Simulation summary

| Formula | Space group | Method | Frequency of the highest optical mode at Γ in the computed cell [cm⁻¹] |
|---|---|---|---|
| orthorhombic Mg4Cr4P4BrCl3 | #44 | SevenNet-l3i5 (machine-learned potential) | 434.6 |
| monoclinic AlSe | #12 | rVV10 | 443.6 |